{"compound": "Ga2InLaPt", "space_group": "P4/nmm", "system": "(100)-oriented surface, 6.6 Å film", "method": "PBEsol", "density of electronic states g(E) within roughly 0.2 eV on either side of the Fermi level [states/eV per atom]": 0.549}
{"compound": "V8Pt", "system": "(101) film, about 11 Å thick ({310} on the underlying cubic axes)", "method": "HSEsol", "remark": "doubtful: this k-mesh is coarse for a metal", "work function Φ [eV]": 3.8}
{"compound": "La5Sn3O", "space_group": "Fmmm", "method": "PBEsol", "density of electronic states g(E) within roughly 0.4 eV on either side of the Fermi level [states/eV per atom]": 0.838}
{"compound": "yttrium hexaboride", "space_group": "Pm-3m", "system": "In incorporated on the Y sublattice, 1 in 8", "method": "PBEsol", "substitution energy E_sub [eV]": 4.0}
{"compound": "CoPdNi", "space_group": "P3m1", "system": "Au substituting for Pd (site 1 of 4), 25% Au", "method": "LDA", "density of electronic states g(E) within roughly 0.4 eV on either side of the Fermi level [states/eV per atom]": 1.303, "DOS spin polarization near EF [%]": -57.65, "largest local magnetic moment (spin contribution) [Bohr magnetons]": 1.742}
{"compound": "CsHSe", "space_group": "R3m", "system": "(11-20)-oriented surface, 16.8 Å film", "method": "sX-LDA", "computed smallest direct gap [eV]": 3.188}
{"compound": "Hf6InN", "space_group": "R-3", "system": "neutral antisite In on the Hf sublattice, 32-atom cell, from the pure elements", "method": "PET-OMat-S (machine-learned potential)", "defect formation enthalpy ΔHf [eV]": 0.8}
{"compound": "Y4BSeS2", "space_group": "Cmmm", "method": "HSEsol", "V/N [A^3/atom]": 21}